DFT results

crystal, space group, system, functional, result, experiment
Fe7Pt, Cmmm, (010) in-plane biaxial strain of +2%, SCAN, magnetic moment 2.37 Bohr magnetons per atom, -
ordered In2Se0.5S0.5, Amm2, -, r²SCAN+SOC, computed energy band gap 0.00 eV, -
NiRh3Co4, P4mm, -2.25% axial strain along [110] at fixed cross-section, DFT (r2SCAN), magnetic moment 1.25 Bohr magnetons per atom, -
CV2, P-3m1, -, GFN1-xTB (tight binding), "stiffness matrix element C44 48.35 GPa; Poisson's ratio ν_H in the Hill approximation 0.287; speed of sound (longitudinal, polycrystalline) 6.064 km/s; aggregate shear-wave velocity V_S 3.312 km/s; θ_D from elastic constants 498.1 K", "CV2 (phase not stated): Debye temperature 490 K (calorimetric, low-temperature specific heat)"